Calculated properties

monoclinic HfO2 (P21/c), Mo on Hf's site, net spin 2 μB at charge 0 and 3 μB at charge -1 by DFT-HSE06 (remark: the host also self-traps holes; from an extrapolated curve; such barriers missed their lab check, and real ones can be far lower) => classical hole capture barrier at charge -1 from the configuration coordinate diagram 1.89 eV
beta-gallium(III) oxide, Mn on the Ga site, Ga site with 6 O ligands, mean bond length 2.00 Å, net spin moment 3 μB when the charge is +1 and 4 μB when it is 0 by DFT-HSE06 (remark: the host also self-traps holes; such barriers missed their lab check, and real ones can be far lower) => classical hole capture barrier at charge 0 from the configuration coordinate diagram 0.19 eV, Marcus hole-capture barrier, q = 0 0.13 eV
4H-silicon carbide (P6_3mc, #186), complex formed by a vacancy on the C sublattice and As on the Si site, Si_h–C_k site pair, total magnetization 1 μ_B (q = 0) and 0 μ_B (q = -1) by HISS (remark: such barriers missed their lab check, and real ones can be far lower) => classical thermal barrier for electron capture from the 1D configuration-coordinate model, starting charge state 0 0.10 eV, Marcus barrier height for electron trapping at the defect with charge 0 0.02 eV
sapphire (aluminum oxide), interstitial H atom, total magnetization (μB): 1 for q = 0, 0 for q = -1 by DFT-r2SCAN (remark: one charge is never the lowest (negative U); from an extrapolated curve; such barriers missed their lab check, and real ones can be far lower) => classical hole capture barrier at charge -1 from the configuration coordinate diagram 0.48 eV
monoclinic zirconium dioxide (P2_1/c, #14), vacancy on the Zr sublattice, net spin moment: 0 μB for charge -2, 1 μB for charge -3, metastable defect configuration for charge -2 by DFT-r2SCAN (remark: one charge is never the lowest (negative U); one vibration describes it poorly; the host also self-traps holes; from an extrapolated curve; such barriers missed their lab check, and real ones can be far lower) => classical hole capture barrier at charge -3 from the configuration coordinate diagram 0.37 eV, Marcus hole-capture barrier, q = -3 0.47 eV
wurtzite GaN (P63mc), Pt on Ga's site, net spin 2 μB at charge -1 and 1 μB at charge -2 by DFT-HSE06 (remark: the carrier changes its orbital on the way; such barriers missed their lab check, and real ones can be far lower) => classical thermal barrier for electron capture from the 1D configuration-coordinate model, starting charge state -1 0.14 eV, Marcus barrier height for electron trapping at the defect with charge -1 0.12 eV, Marcus hole-capture barrier, q = -2 1.71 eV
alpha-quartz silicon dioxide (P3_221, #154), complex formed by an interstitial H atom and Ga on the Si site, total magnetization (μB): 1 for q = +1, 0 for q = 0 by HISS (remark: from an extrapolated curve; such barriers missed their lab check, and real ones can be far lower) => classical hole capture barrier at charge 0 from the configuration coordinate diagram 0.07 eV, Marcus hole-capture barrier, q = 0 0.09 eV
Ge (germanium), interstitial H atom, total magnetization (μB): 0 for q = +1, 1 for q = 0 by DD-r²SCAN (remark: one charge is never the lowest (negative U); depends on the cell's size; from an extrapolated curve; such barriers missed their lab check, and real ones can be far lower) => classical hole capture barrier at charge 0 from the configuration coordinate diagram 1.52 eV
Si (silicon), complex formed by an interstitial C atom and substitutional Ga, net spin moment: 1 μB for charge 0, 0 μB for charge -1, metastable defect configuration for charge 0 by DFT-HSE06 (remark: from an extrapolated curve; such barriers missed their lab check, and real ones can be far lower) => classical hole capture barrier at charge -1 from the configuration coordinate diagram 1.24 eV
beta-silicon nitride, N interstitial, net spin moment: 1 μB for charge -2, 0 μB for charge -3, metastable defect configuration for charge -2 by HISS (remark: one charge is never the lowest (negative U); an unsure charge correction; from an extrapolated curve; such barriers missed their lab check, and real ones can be far lower) => classical hole capture barrier at charge -3 from the configuration coordinate diagram 0.70 eV
InGaZnO4 (IGZO) (P2/m, #10), Co on the Ga site, ordered-cation model, N↑ − N↓ equivalent to 3 μB at q = +1 and 4 μB at q = 0 by DFT-r2SCAN (remark: the spin is unsure; a lower electronic state was found; such barriers missed their lab check, and real ones can be far lower) => classical thermal barrier for electron capture from the 1D configuration-coordinate model, starting charge state +1 0.12 eV, classical hole capture barrier at charge 0 from the configuration coordinate diagram 0.08 eV